First-principles data

Formula & Space group & System & Theory & Remark & Result \\
\hline
AgLi2LaP2 & P-3m1 & -1.5% uniaxial strain along [0001] & r²SCAN+SOC & - & atomic volume 18.1 Å³ per atom \\
PbFCl-type BaFI & - & - & WC & - & calculated E$_{g}$ 3.92 eV \\
silver tetracyanoborate & P$\bar{4}$3m, No. 215 & -1% uniaxial strain along [001] & HSE06 & - & calculated E$_{g}$ 5.96 eV \\
NbVBr$_{6}$ & I4/mmm, No. 139 & - & LDA+U & - & electronic density of states near the Fermi level (within about 0.4 eV) 0.626 states/eV per atom; highest spin moment of any atom 2.538 Bohr magnetons \\
Al$_{2}$AsP & C222, No. 21 & - & PET-OMat-S (machine-learned potential) & - & minimum optical phonon frequency ω$_{min}$ at the Γ point (imaginary modes negative) 97.66 1/cm; mean phonon thermal conductivity κ$_{ph}$ at a temperature of 300 K 35.23 W/mK; average κ$_{L}$ at 300 K (isotopically pure) 35.23 W/mK \\
tetraphosphorus triselenide & Pnma, No. 62 & - & HSE06+D3(BJ) & - & minimum optical phonon frequency ω$_{min}$ at the Γ point (imaginary modes negative) 27.18 1/cm \\
TiMoN & Pmn21 & - & PET-OMAD-S (machine-learned potential) & - & modulus of rigidity (Hill average) 120.2 GPa; polycrystalline Young's modulus (Hill) 309.2 GPa; VRH Poisson's ratio 0.286; polycrystalline longitudinal sound velocity 7.339 km s⁻¹; shear sound speed (polycrystalline) 4.017 km s⁻¹; Debye temperature derived from elastic moduli 587.0 K \\
PbSi$_{5}$C$_{6}$ & P$\bar{4}$m2, No. 115 & - & HSE06 & - & calculated E$_{g}$ 1.58 eV \\
InGa$_{5}$As$_{6}$ & P3m1, No. 156 & - & r2SCAN & - & electron effective mass 0.04 mₑ \\
GaAl$_{2}$As$_{3}$ & Cmc2$_{1}$, No. 36 & - & PET-MAD-S 1.6 (machine-learned potential) & - & atomic volume 22.9 Å³ per atom \\
Ni$_{2}$GaZn & P6$_{3}$/mmc, No. 194 & - & vdW-DF2 & - & formation enthalpy -0.18 eV/atom \\
Hf$_{4}$Mn & I4/m, No. 87 & - & vdW-DF-cx & - & electronic density of states near the Fermi level (within about 0.2 eV) 0.961 states/eV per atom \\
AlTiO3 & R-3 & - & SOGGA & - & atomic volume 9.5 Å³ per atom \\
LaTaGe & P4/nmm, No. 129 & - & HSE06 & without LO-TO splitting & ω$_{max}$(Γ) 219 1/cm \\
SrCaMgS$_{3}$ & C2/c, No. 15 & - & HSE06 & - & calculated E$_{g}$ 3.62 eV \\
NaCaLaBr$_{6}$ & P3, No. 143 & -0.75% biaxial strain in the (11-20) plane & PBEsol & - & calculated minimum direct energy gap 3.272 eV \\
delafossite copper(I) aluminate & R$\bar{3}$m, No. 166 & +1.6% uniaxial strain along [11-20] & r2SCAN & - & strain averaged over the two transverse directions -0.269 % \\
In$_{4}$HgSeTe$_{2}$ & P2/m, No. 10 & at 1 GPa & optPBE-vdW & - & electronic density of states near the Fermi level (within about 0.2 eV) 0.402 states/eV per atom \\
Zr2MoAu & P4/mmm & +1.5% shear strain between [100] and [001] & HSE06 & - & minimum optical phonon frequency ω$_{min}$ at the Γ point (imaginary modes negative) 94.74 1/cm \\
NbTi$_{2}$C$_{2}$N & P3m1, No. 156 & - & PBEsol & - & resistivity ρ at 300 K 26.6 uOhm cm \\
Ce2N2S & P-3m1 & - & HSE06 & without LO-TO splitting & ω$_{max}$(Γ) 516 1/cm \\
Mg$_{2}$CdTe$_{3}$ & Cmc2$_{1}$, No. 36 & - & WC & - & atomic volume 34.1 Å³ per atom \\
scandium niobate & I4$_{1}$/amd, No. 141 & - & r2SCAN & - & formation enthalpy -3.23 eV/atom \\
CaBeSe$_{2}$ & I$\bar{4}$2d, No. 122 & - & LDA & - & atomic volume 20.4 Å³ per atom \\